Simulation summary

When the reaction C=C + HBr → C(Br)-CH of one molecule with one C=C bond in amorphous carbon hydrogenated to 36 at.% H (model composition C$_{96}$H$_{54}$) (minimum over the sampled bonds of this type) is calculated with PBE0-D3(BJ) on r2SCAN+rVV10 geometries (remark: the same calculation in r2SCAN+rVV10 missed its lab check on reaction energies; the glass is a bond-switching model), the reaction energy (from the free gas and the empty glass, negative if favourable) is -1.89 eV.
When the reaction HfCp2Cl2* + H* → HfCpCl2* + CpH* on Si-terminated HfSi(210) (axes b < c < a) is calculated with r2SCAN+rVV10//rev-vdW-DF2 (remark: this method puts whole depositions too far uphill), the reaction energy (each species adsorbed separately) is -0.13 eV.
We ran rev-vdW-DF2 on the reaction Al(N(CH3)2)F* → AlF* + N(CH3)2* on Al-terminated NiAl(100) (remark: this method puts whole depositions too far uphill) and found that its reaction energy (each species adsorbed separately) is -0.14 eV.
We ran r2SCAN+rVV10 on the reaction As-Se + H2 → As-H + H-Se of one molecule with one As-Se bond in As$_{2}$Se$_{3}$ with an amorphous structure (for one 2.67 Å As–Se bond chosen for its low-energy transition state, attacked As coordinated by 3 Se, leaving Se by 2 As, As–Se–As angle 108°) (remark: this method missed its lab check on reaction energies; a learned potential made the glass) and found that its reaction energy (from the free gas and the empty glass, negative if favourable) is 0.63 eV.
When the reaction Si3H8* → SiH3SiH2SiH2* + H* on Si-terminated C54-TiSi2(111) precovered with 4.4 CH3CH(CH3)O per nm² (1.36 nm² cell) is calculated with rev-vdW-DF2 (remark: not checked against measurements; the surface itself rearranges; the layer rearranges into a lower form than its reference; an adsorbed state may be short-lived; it may split as it lands; the layer rearranges into a higher form than its reference, and a lower one may exist; the layer has a lower arrangement that the search missed; the search may have missed a lower arrangement of the layer), the reaction energy (each species adsorbed separately) is 0.32 eV.
We ran rev-vdW-DF2 on the reaction Al(C2H5)(acac)* → Al(C2H5)* + acac* on Al/Ru-terminated RuAl(110) (acac: acetylacetonate) (remark: this method puts whole depositions too far uphill) and found that its reaction energy (each species adsorbed separately) is 0.57 eV.
We ran rev-vdW-DF2 on AlH(CH$_{3}$)$_{2}$* → Al(CH$_{3}$)$_{2}$* + H* on Cl-precovered Al/Rh-terminated RhAl(110) (5.9 Cl/nm²) (lateral cell area: 1.01 nm²) (remark: this method puts whole depositions too far uphill; a bond is so stretched that an adsorbate may be little more than its pieces; the layer rearranges into a higher form than its reference, and a lower one may exist; it may split as it lands) and found that its reaction energy (each species adsorbed separately) is -0.08 eV.
When the reaction cyclo[C(CH2O)CHCHCHCH]* → cyclo[C(CH2)CHCHCHCH]* + O* on Pt(111) is calculated with RPBE//rev-vdW-DF2 (remark: not checked against measurements), the reaction energy (each species adsorbed separately) is -0.28 eV.
When the elementary step *MoOBr$_{4}$ → *MoBr$_{4}$ + *O on tetragonal-phase MoSi$_{2}$(110) with mixed Mo/Si termination is calculated with RPBE//rev-vdW-DF2 (remark: this method puts whole depositions too far uphill), the reaction energy (each species adsorbed separately) is -0.53 eV.
When the reaction Si$_{2}$H$_{6}$* + Cl* → SiH$_{3}$SiH$_{2}$* + HCl* on Si-terminated Mo$_{3}$Si(110) precovered with 8.9 Cl per nm² (lateral cell area: 1.35 nm²) is calculated with RPBE//rev-vdW-DF2 (remark: not checked against measurements; an adsorbed state may be short-lived; the layer rearranges into a higher form than its reference, and a lower one may exist), the reaction energy (each species adsorbed separately) is 0.74 eV.
We ran r2SCAN+rVV10 on the reaction O-H* + Zr(NEt2)4 → O-Zr(NEt2)3* + HNEt2 (first ligand exchange) on hydroxylated ZrO$_{2}$(-111) of the monoclinic phase, with 4.5 bridging OH groups per nm² (lateral cell size 1.33 nm²) (remark: not checked against measurements) and found that its reaction energy (from the separated reactants to the separated products) is -2.82 eV, its reaction energy (from the separated reactants to the separated products, at the best site found) is -2.93 eV and its reaction energy (from the separated reactants to the adsorbed products, before desorption) is -2.80 eV.
When the cleavage of HCHO* into CH$_{2}$* and O* on the (0001) face of ruthenium predosed with 3.1 Me-amd per square nanometre (1.59 nm² cell, Me-amd: N,N'-dimethylacetamidinate) is calculated with r2SCAN+rVV10//rev-vdW-DF2 (remark: not checked against measurements), the reaction energy (each species adsorbed separately) is -1.18 eV.
We ran optB88-vdW//rev-vdW-DF2 on the surface reaction ZrBr$_{4}$* → ZrBr$_{3}$* + Br* on aluminum-terminated D023-ZrAl$_{3}$(110) (remark: this method puts whole depositions too far uphill) and found that its reaction energy (each species adsorbed separately) is 0.33 eV.
We ran r2SCAN+rVV10//rev-vdW-DF2 on the reaction Ir(cyclo[CCHCHCHCH])(cod)* → Ir(cod)* + cyclo[CCHCHCHCH]* on Ir(100) (cod: 1,5-cyclooctadiene) (remark: this method puts whole depositions too far uphill; an adsorbate's ring lies on the surface, and has nearly left its metal) and found that its reaction energy (each species adsorbed separately) is 0.32 eV.
We ran r2SCAN+rVV10//rev-vdW-DF2 on the transfer of one hydrogen atom from HCOOH* to the surface, leaving COOH*, on Rh(111) initially covered with 1.3 Cp rings/nm² (lateral cell area: 1.57 nm²) (remark: not checked against measurements; the slab's lower magnetic state isn't used) and found that its reaction energy (each species adsorbed separately) is -0.88 eV.
We ran r2SCAN+rVV10//rev-vdW-DF2 on the reaction Hf(NH2)Cp2* → Hf(NH2)(Cp)* + (Cp)* on Hf/N-terminated HfN(100) (remark: this method puts whole depositions too far uphill) and found that its reaction energy (each species adsorbed separately) is -0.48 eV.